Calculated properties

We ran DD-r2SCANH on Be at the S position (Be$_{\mathrm{S}}$) (site 3 of 3) in TiS$_{3}$ (space group P2$_{1}$/m, monoclinic) (1 in 24) (remark: doubtful: the moment doesn't fit the electron count, so bands are partly filled on this k-mesh) and found that its calculated HOMO-LUMO energy gap ΔE$_{HL}$ is 0.000 eV, its net spin magnetization integrated over the cell is 1 μB and its largest local magnetic moment (spin contribution) is 0.355 μB.

We ran r²SCAN on the (11-20) surface of ZrTiC2 (space group R-3m) (4.8 Å film) and found that its workfunction is 3.67 eV.

We ran OFR2 on MnPd$_{3}$Ga$_{2}$ (space group P4/mmm, tetragonal) and found that its DOS within ~0.4 eV of E$_{F}$ is 0.443 states/eV per atom, its spin polarization near the Fermi level is -13.83 % and its largest local magnetic moment (spin contribution) is 4.026 μB.

We ran PBEsol on Sb at the Se position (Sb$_{\mathrm{Se}}$) (site 1 of 4) in Zn$_{3}$SSe$_{2}$ (space group Cm, monoclinic) (1 in 12) and found that its substitution energy E$_{sub}$ is 2.61 eV.